First-principles data

## Sr5TaN5 (space group Pbcm)
r²SCAN results
electron DOS effective mass: 0.41 m_e
effective density of states for electrons at T = 300 K: 6.5e+18 cm⁻³
energy of the next conduction band above the lowest one: 0.50 eV
hole effective mass mp*: 5.5 m_e
DOS effective mass m*_DOS (holes): 7.8 m_e
valence band effective density of states Nv at 300 K: 5.4e+20 cm⁻³

## orthorhombic Ag₂PdBa₅O (space group #36)
r²SCAN results
5p orbital population per Ba atom (occupied states): 5.9
occupied Ba 5p band center relative to the Fermi level: -14.20 eV
4d orbital population per Pd atom (occupied states): 9.7
occupied Pd 4d band center relative to the Fermi level: -2.90 eV
4d orbital population per Ag atom (occupied states): 9.9
occupied Ag 4d band center relative to the Fermi level: -4.85 eV

## trigonal NpRbCsF₆ (space group #163)
r²SCAN+U results
5p orbital population per Cs atom (occupied states): 6.0
VBM-referenced center of mass of the occupied Cs 5p partial DOS: -6.76 eV
4p orbital population per Rb atom (occupied states): 6.0
VBM-referenced center of mass of the occupied Rb 4p partial DOS: -9.33 eV
6d orbital population per Np atom (occupied states): 1.2
VBM-referenced center of mass of the occupied Np 6d partial DOS: -4.22 eV

## orthorhombic Ga₂Cu₅Y (space group #71)
r²SCAN results
4p orbital population per Ga atom (occupied states): 2.7
occupied Ga 4p band center relative to the Fermi level: -3.07 eV

## trigonal Bi₂AcLi₂K (space group #164)
r²SCAN + SOC results
valence-band spin-splitting energy: 0.00 meV
valence-band spin-splitting coefficient α: 0.00 eV Å
spin-orbit-induced spin splitting in the conduction band: 0.00 meV
spin-splitting strength α in the conduction band: 0.00 eV Å

## rhombohedral SnS (space group #160)
r²SCAN + SOC results
valence-band spin-splitting energy: 130 meV
spin-orbit-induced spin splitting in the conduction band: 160 meV

## C11H11Br2N2Sb (space group P21/m)
r²SCAN+rVV10 results
m*h,b: 4.3 m_e
effective hole mass along a direction 14° from the a axis: 9.9 m_e
m* of holes at 14° from the normal to (001): 25 m_e

## Pb2Pa2O7 (space group Cmmm)
r²SCAN results
cell volume per atom: 15 A^3/atom

## triclinic Co₂Ti₃SbP₆O₂₄ (space group #1)
r²SCAN+U results
5p orbital population per Sb atom (occupied states): 1.3
VBM-referenced center of mass of the occupied Sb 5p partial DOS: -6.61 eV
3p orbital population per P atom (occupied states): 1.0
VBM-referenced center of mass of the occupied P 3p partial DOS: -7.56 eV
2p orbital population per O atom (occupied states): 5.0
VBM-referenced center of mass of the occupied O 2p partial DOS: -5.35 eV

## monoclinic AuNiHf₄P₂ (space group #6)
r²SCAN results
5d orbital population per Hf atom (occupied states): 3.1
occupied Hf 5d band center relative to the Fermi level: -2.63 eV
3d orbital population per Ni atom (occupied states): 8.7
occupied Ni 3d band center relative to the Fermi level: -2.54 eV
5d orbital population per Au atom (occupied states): 9.3
occupied Au 5d band center relative to the Fermi level: -6.11 eV

## tetragonal SnRh₅Sc₂Ge₂ (space group #127)
r²SCAN results
minimum rhodium–germanium bond distance d_min: 2.45 Å
minimum scandium–germanium bond distance d_min: 2.70 Å
minimum rhodium–tin bond distance d_min: 2.76 Å

## orthorhombic PtIrRhHf (space group #47)
r²SCAN results
real permittivity ε′ at 633 nm: 3.1
ε2 at 633 nm: 19

## Co8IrS8 (space group Fm-3m)
r²SCAN results
C11: 264 GPa
C12: 55.3 GPa
C44: 65.1 GPa

## MnGaSi (space group I4/mmm)
r²SCAN results
average Bader charge of Mn: -0.22 e
average Bader charge of Ga: 0.06 e
average Bader charge of Si: 0.16 e

## C3H8NO5P (space group P21/c)
r²SCAN+rVV10 results
mean Bader basin volume V_Bader of C: 7.6 Å³
mean Bader basin volume V_Bader of H: 3.8 Å³
mean Bader basin volume V_Bader of P: 3.4 Å³
mean Bader basin volume V_Bader of O: 17.2 Å³
mean Bader basin volume V_Bader of N: 9.9 Å³

## monoclinic PdAsSe (space group #14)
r²SCAN results
ħω_p: 3.35 eV
rms electron group velocity at EF: 4.56 ×10⁵ m/s
ρ·λ: 21.2 ×10⁻¹⁶ Ω m²
minimum plasma frequency: 2.89 eV
largest principal plasma frequency: 3.84 eV
ρλ along the most favorable axis: 17.3 ×10⁻¹⁶ Ω m²

## SrMg6Cu6 (space group Immm)
r²SCAN results
free-carrier plasma energy without interband screening: 5.44 eV
minimum principal-axis bare plasma energy ħω_p,min: 5.25 eV
lowest volume plasmon energy Ep: 10.92 eV
plasmonic figure of merit −ε′/ε″ at 633 nm: 2.5
fraction of incident sunlight absorbed by an opaque specimen: 19 %
visible light transmittance of a 10 nm film: 43 %

## monoclinic CuBiGe₂S₆ (space group #15)
r²SCAN results
hole effective mass at 9° from the normal to the bc plane: 0.78 m_e
m*h,b: 1.2 m_e
effective mass of holes at 9° to the c-axis: 1.9 m_e

## orthorhombic SnPd₂Ba (space group #59)
r²SCAN results
free-carrier plasma energy without interband screening: 4.10 eV
minimum principal-axis bare plasma energy ħω_p,min: 0.84 eV
lowest volume plasmon energy Ep: 9.43 eV
plasmonic figure of merit −ε′/ε″ at 633 nm: 0.27
fraction of incident sunlight absorbed by an opaque specimen: 44 %
visible light transmittance of a 10 nm film: 42 %

## monoclinic TaPbF₇ (space group #11)
r²SCAN results
hole effective mass at 4° from [101̄]: 1.5 m_e
hole effective mass at 23° from [101]: 3.8 m_e
m*h,b: 5.8 m_e

## monoclinic IrSnGaS₂ (space group #8)
r²SCAN results
energy separation between the two highest valence bands: 0.51 eV

## UAs2S6 (space group P42/m)
r²SCAN+rVV10 results
ΔHf: -0.6 eV/atom

## orthorhombic AgSr₂Ge₂Si (space group #69)
r²SCAN results
ħω_p: 1.60 eV
rms electron group velocity at EF: 4.26 ×10⁵ m/s
ρ·λ: 83.2 ×10⁻¹⁶ Ω m²
minimum plasma frequency: 1.23 eV
largest principal plasma frequency: 1.86 eV
ρλ along the most favorable axis: 63.5 ×10⁻¹⁶ Ω m²

## D019 Ni₃Zr
r²SCAN results
ρλ along the worst axis: 49.2 ×10⁻¹⁶ Ω m²